Simulation summary

MoH2Cp2 adsorbed on Mo(110) precovered with 11.4 O per nm², supercell area of 1.75 nm² by r2SCAN+rVV10//rev-vdW-DF2 (remark: the same calculation in rev-vdW-DF2 missed its lab check on clean surfaces; an adsorbed state may be short-lived; it may split as it lands; the layer has a lower arrangement that the search missed; it binds differently on the clean surface) -> E_ads − E_ads(clean surface), positive if weaker 0.89 eV
HCl adsorbed on Ru(0001) precovered with 6.9 Cl per nm², 1.02 nm² cell by r2SCAN+rVV10//rev-vdW-DF2 (remark: the same calculation in rev-vdW-DF2 missed its lab check on clean surfaces; an adsorbed state may be short-lived; it binds differently on the clean surface) -> E_ads − E_ads(clean surface), positive if weaker 0.27 eV
Rh(acac)(cod) adsorbed on Rh(111) precovered with 5.7 NH per nm², 1.57 nm² cell, acac: acetylacetonate, cod: 1,5-cyclooctadiene by r2SCAN+rVV10//rev-vdW-DF2 (remark: the same calculation in rev-vdW-DF2 missed its lab check on clean surfaces; the slab's lower magnetic state isn't used; it binds differently on the clean surface) -> E_ads − E_ads(clean surface), positive if weaker 1.80 eV
Cp adsorbed on Al/Ni-terminated NiAl(110) precovered with 0.6 Ni(Cp) per nm², supercell area of 1.64 nm² by rev-vdW-DF2 (remark: this method missed its lab check on clean surfaces; the clean surface's cell may differ in width) -> E_ads − E_ads(clean surface), positive if weaker 0.03 eV
NH3 on EtCp-precovered Ir(111) (1.9 EtCp/nm²), supercell area of 1.61 nm² by RPBE//rev-vdW-DF2 (remark: the same calculation in rev-vdW-DF2 missed its lab check on clean surfaces; the clean surface's cell may differ in width) -> E_ads − E_ads(clean surface), positive if weaker 0.46 eV